DFT results

Crystal; Symmetry; Case; Theory; Remark; CBM depth below vacuum [eV]
MnPt₃O₈; -; Cr_Pt in a sheet, sublattice concentration 1/9; r²SCAN+rVV10; -; 7.14
CsCdTlCl₆; P312, trigonal; (11-20)-oriented surface, 6.8 Å thick film; HISS; -; 4.69
Bi₅SbS₃Te₆; -; V_S⁰ (site 1 of 3) in a sheet, supercell size: 30 atoms; hybrid DFT (HSE06); doubtful: the cells may differ in a second way, such as a distortion that only some of them made, so their differences needn't come from the stated change; 4.08
Li₂SrAsH; Cmcm, orthorhombic; (100)-oriented surface, 4.2 Å thick film; DFT (r2SCAN); -; 1.80
PbSnSSe; Cm, monoclinic; (010)-oriented surface, 18.8 Å thick film; DFT (r2SCAN); -; 3.61
Ca₃Ga₂O₆; I4/mmm, tetragonal; (101)-oriented surface, 7.4 Å thick film; DFT (LDA); -; 3.71
ScGeBiTe4; -; sheet; DFT-PBEsol; doubtful; 4.80
GaS (gallium(II) sulfide); C2/m, monoclinic; two-dimensional (2D) nanosheet, 2-layer-thick film; DFT (LDA); -; 4.03
ordered Hf₀.₅Zr₀.₂₅Ti₀.₂₅Se₂; P2/m, monoclinic; two-dimensional (2D) nanosheet, 1L nanosheet; r²SCAN+D3(BJ); -; 5.34
LaTl₅Te₄; C2/m, monoclinic; (100)-oriented surface, 9.9 Å thick film; DFT (r2SCAN); -; 2.54
CdBr₂ (cadmium bromide); -; Zn_Cd in a sheet, sublattice concentration 1/12; HSE12s; -; 3.57
Hf₂SnSSe₅; Cm, monoclinic; two-dimensional (2D) nanosheet, 2-layer-thick film; HISS; -; 5.57
ordered Ga₀.₄Al₀.₆P; C2, monoclinic; (100)-oriented surface, 4.3 Å thick film; DFT (r2SCAN); -; 4.57
HfSnPtSe₆; -; Hf_Sn⁰ in a sheet, supercell size: 36 atoms; HSEsol; -; 4.73
Sc₂Te₃ (scandium(III) telluride); Fddd, orthorhombic; (001)-oriented surface, 12.2 Å thick film; HISS; -; 4.00
CeSiO₄ (cerium(IV) silicate); I4₁/amd, tetragonal; (110)-oriented surface, 4.9 Å thick film; hybrid DFT (HSE06); -; 4.97